ZnHgLi₂F₆ [R3] by DFT-r2SCAN -> energy of formation -2.5 eV per atom
Bi₃GaBa [Pmn2₁] by r2SCAN+rVV10 -> energy of formation -0.4 eV per atom
CdPdLa [P6̄2m] by DFT-r2SCAN -> energy of formation -0.7 eV per atom
CrAl₃O₆ [R3] by r2SCAN+U -> energy of formation -3.1 eV per atom
Bi₃ScBa₃ [P2₁/c] by r2SCAN+rVV10 -> energy of formation -1.1 eV per atom
Rb₃AsSe₄ [Pnma] by r2SCAN+rVV10 -> energy of formation -1.0 eV per atom
RhTlNa₂O₄ [P2/m] by DFT-r2SCAN -> energy of formation -1.3 eV per atom
C₂₄H₂₀I₂N₄O₁₀ [P1̄] by r2SCAN+rVV10 -> energy of formation -0.3 eV per atom
C₅H₉NO₅Rh [P1̄] by r2SCAN+rVV10 -> energy of formation -0.6 eV per atom
RbZn₃C₄O₁₂ [R32] by DFT-r2SCAN -> energy of formation -1.5 eV per atom
Ag₃NiHf₂ [P4mm] by DFT-r2SCAN -> energy of formation -0.1 eV per atom
Pt₃Ba₈Si₄₃ [R32] by DFT-r2SCAN -> energy of formation -0.3 eV per atom
Zr₂P [Pnma] by DFT-r2SCAN -> energy of formation -1.2 eV per atom
FeRh₂Si [P4/mmm] by DFT-r2SCAN -> energy of formation -0.5 eV per atom
SnZnHf₄N₂ [P6̄m2] by DFT-r2SCAN -> energy of formation -1.1 eV per atom
UNa₇Se₆ [R3] by r2SCAN+rVV10 -> energy of formation -1.3 eV per atom